compound; case; method; remark; ΔBE(Zn 2p3/2) vs. the substrate peak [eV]; initial-state contribution to the Zn 2p3/2 core-level shift relative to the substrate peak [eV]; final-state (screening) contribution to the Zn 2p3/2 binding energy shift from the substrate line [eV]
clean surface of InGaZnO₄ in the amorphous phase; "surface Zn atom (bonded to 3 O, and to N of the adsorbate; 1.5 Å below the adsorbate-free surface's top heavy atom) beside intact adsorbed ZrCp(NMe2)3, adsorption density 0.86 nm⁻²"; r²SCAN ΔSCF on r²SCAN+rVV10 geometries; "its lab check passed, but had no case like this; one small patch, and a learned potential made the glass; at best metastable, as a reacted form is lower"; -0.02; 0.13; -0.15